Calculated properties

Compound & System & Functional & Remark & Result \\
\hline
amorphous Ga-Zn mixed oxide with a molar Ga-to-Zn ratio of 5:1 & O atom (bonded to 2 Ga and 2 Zn at 1.86 to 2.14 Å), quenched, defect-free, sample ID 1 & r²SCAN & such values missed their lab check; a learned potential made the glass & quadrupole coupling C_Q of ¹⁷O -2.10 MHz; field-gradient asymmetry η 0.74 \\
In-Ga-Zn oxide (amorphous, 3:1:2 metal atomic ratio) & O atom (neighbours In at 2.08 Å (which has 5 O), In at 2.08 Å (4 O), In at 2.18 Å (5 O); 3.31 Å from the defect) at an O vacancy (charge +1; the missing O was bonded to 2 In and 1 Ga; nearest metals In at 1.9 Å, In at 2.1 Å, Ga at 2.3 Å, In at 3.3 Å and In at 3.7 Å) & HSE06 on r²SCAN geometries & a learned potential made the glass; it may ionize in a larger cell; this form is never the stable one in HSE06 & net s spin on the atom (in its PAW sphere) 0.005 electrons; net p spin on the atom (in its PAW sphere) 0.054 electrons \\